DFT results

Task: estimate the rev-vdW-DF2 result for H2 adsorbate on Al/Cu-terminated η2-CuAl(001) slab (axes b < c < a) (remark: this method missed its lab check on binding energies).
Answer: harmonic-oscillator adsorption free energy at 10 Pa, 200 °C 0.68 eV, harmonic-oscillator adsorption free energy at 10 Pa, 300 °C 0.83 eV and harmonic-oscillator adsorption free energy at 10 Pa, 400 °C 0.96 eV

Task: estimate the rev-vdW-DF2 result for TiCpCl3 adsorbed on Si/Ti-terminated Ti5Si3(0001) (remark: this method missed its lab check on binding energies; the program warned about an electronic state).
Answer: harmonic-oscillator adsorption free energy at 10 Pa, 200 °C -1.12 eV, harmonic-oscillator adsorption free energy at 10 Pa, 300 °C -0.83 eV and harmonic-oscillator adsorption free energy at 10 Pa, 400 °C -0.55 eV

Task: estimate the optB88-vdW//rev-vdW-DF2 result for cyclo-CH2CH2CH2CH2CH2CH2CH2CH2 adsorbed on Pt(111) (remark: the same calculation in rev-vdW-DF2 missed its lab check on binding energies).
Answer: harmonic-oscillator adsorption free energy at 10 Pa, 200 °C 0.21 eV, harmonic-oscillator adsorption free energy at 10 Pa, 300 °C 0.47 eV and harmonic-oscillator adsorption free energy at 10 Pa, 400 °C 0.72 eV

Task: estimate the rev-vdW-DF2 result for CH3CH2CH2N(CH3)CH3 on the (101) face of Al/Cu-terminated θ-CuAl2 (remark: this method missed its lab check on binding energies).
Answer: harmonic-oscillator adsorption free energy at 10 Pa, 200 °C 0.20 eV, harmonic-oscillator adsorption free energy at 10 Pa, 300 °C 0.47 eV and harmonic-oscillator adsorption free energy at 10 Pa, 400 °C 0.74 eV

Q: What does rev-vdW-DF2 give for cyclo[C(CO)CHCHCHCH] adsorbed on Rh(100) (remark: this method missed its lab check on binding energies)?
A: The harmonic-oscillator adsorption free energy at 10 Pa, 200 °C is -2.53 eV, the harmonic-oscillator adsorption free energy at 10 Pa, 300 °C is -2.24 eV and the harmonic-oscillator adsorption free energy at 10 Pa, 400 °C is -1.95 eV.

Task: estimate the r2SCAN+rVV10//rev-vdW-DF2 result for AlH2F adsorbed on the Al-terminated Ni2Al3(10-11) surface (remark: the same calculation in rev-vdW-DF2 missed its lab check on binding energies).
Answer: harmonic-oscillator adsorption free energy at 10 Pa, 200 °C -1.24 eV, harmonic-oscillator adsorption free energy at 10 Pa, 300 °C -0.98 eV and harmonic-oscillator adsorption free energy at 10 Pa, 400 °C -0.72 eV

Task: estimate the rev-vdW-DF2 result for CH3Cl adsorbed on RuAl(110) exposing both Al and Ru atoms (remark: this method missed its lab check on binding energies).
Answer: harmonic-oscillator adsorption free energy at 10 Pa, 200 °C 0.41 eV, harmonic-oscillator adsorption free energy at 10 Pa, 300 °C 0.62 eV and harmonic-oscillator adsorption free energy at 10 Pa, 400 °C 0.83 eV

Q: What does rev-vdW-DF2 give for Co(Me-amd)2 adsorbed on Co/Si-terminated CoSi2(110) (Me-amd: N,N'-dimethylacetamidinate) (remark: this method missed its lab check on binding energies)?
A: The harmonic-oscillator adsorption free energy at 10 Pa, 200 °C is -1.46 eV, the harmonic-oscillator adsorption free energy at 10 Pa, 300 °C is -1.04 eV and the harmonic-oscillator adsorption free energy at 10 Pa, 400 °C is -0.62 eV.

Q: What does optB88-vdW//rev-vdW-DF2 give for Ru(chd)(CO)3 adsorbed on Ru/Si-terminated CsCl-type RuSi(110) (chd: 1,3-cyclohexadiene) (remark: the same calculation in rev-vdW-DF2 missed its lab check on binding energies)?
A: The harmonic-oscillator adsorption free energy at 10 Pa, 200 °C is -0.34 eV, the harmonic-oscillator adsorption free energy at 10 Pa, 300 °C is -0.03 eV and the harmonic-oscillator adsorption free energy at 10 Pa, 400 °C is 0.27 eV.

Task: estimate the r2SCAN+rVV10//rev-vdW-DF2 result for AlI3 on Al-terminated D0₂₃-ZrAl3(110) (remark: the same calculation in rev-vdW-DF2 missed its lab check on binding energies; some starts fell apart, so it may be short-lived).
Answer: harmonic-oscillator adsorption free energy at 10 Pa, 200 °C -1.26 eV, harmonic-oscillator adsorption free energy at 10 Pa, 300 °C -1.00 eV and harmonic-oscillator adsorption free energy at 10 Pa, 400 °C -0.74 eV

Q: What does optB88-vdW//rev-vdW-DF2 give for 1,3-CHD/Ir(100) (chd: 1,3-cyclohexadiene) (remark: the same calculation in rev-vdW-DF2 missed its lab check on binding energies)?
A: The harmonic-oscillator adsorption free energy at 10 Pa, 200 °C is -1.46 eV, the harmonic-oscillator adsorption free energy at 10 Pa, 300 °C is -1.17 eV and the harmonic-oscillator adsorption free energy at 10 Pa, 400 °C is -0.88 eV.

Q: What does rev-vdW-DF2 give for cyclo[CH(CH2CH3)CH2CH2CH2CH2]/NiAl(100) adsorption system (Al-terminated surface) (remark: this method missed its lab check on binding energies)?
A: The harmonic-oscillator adsorption free energy at 10 Pa, 200 °C is 0.66 eV, the harmonic-oscillator adsorption free energy at 10 Pa, 300 °C is 0.90 eV and the harmonic-oscillator adsorption free energy at 10 Pa, 400 °C is 1.15 eV.

Task: estimate the optB88-vdW//rev-vdW-DF2 result for the ScCl3–ScSi(010) adsorption system (scandium/silicon surface termination, Miller indices in the c < a < b setting) (remark: the same calculation in rev-vdW-DF2 missed its lab check on binding energies).
Answer: harmonic-oscillator adsorption free energy at 10 Pa, 200 °C -2.75 eV, harmonic-oscillator adsorption free energy at 10 Pa, 300 °C -2.48 eV and harmonic-oscillator adsorption free energy at 10 Pa, 400 °C -2.21 eV

Task: estimate the RPBE//rev-vdW-DF2 result for the Si-terminated HfSi(210) slab with SiH2F2 adsorbed (bulk axes b < c < a) (remark: the same calculation in rev-vdW-DF2 missed its lab check on binding energies; some starts fell apart, so it may be short-lived).
Answer: harmonic-oscillator adsorption free energy at 10 Pa, 200 °C 0.58 eV, harmonic-oscillator adsorption free energy at 10 Pa, 300 °C 0.84 eV and harmonic-oscillator adsorption free energy at 10 Pa, 400 °C 1.10 eV

Q: What does r2SCAN+rVV10//rev-vdW-DF2 give for (CH3)2NNH2 adsorbed on the Co(0001) surface (remark: the same calculation in rev-vdW-DF2 missed its lab check on binding energies)?
A: The harmonic-oscillator adsorption free energy at 10 Pa, 200 °C is -0.15 eV, the harmonic-oscillator adsorption free energy at 10 Pa, 300 °C is 0.12 eV and the harmonic-oscillator adsorption free energy at 10 Pa, 400 °C is 0.39 eV.

Task: estimate the r2SCAN+rVV10//rev-vdW-DF2 result for SiHCl3 on the Ni/Si-terminated NiSi(010) surface (b < a < c setting) (remark: the same calculation in rev-vdW-DF2 missed its lab check on binding energies; some starts fell apart, so it may be short-lived).
Answer: harmonic-oscillator adsorption free energy at 10 Pa, 200 °C 0.04 eV, harmonic-oscillator adsorption free energy at 10 Pa, 300 °C 0.30 eV and harmonic-oscillator adsorption free energy at 10 Pa, 400 °C 0.56 eV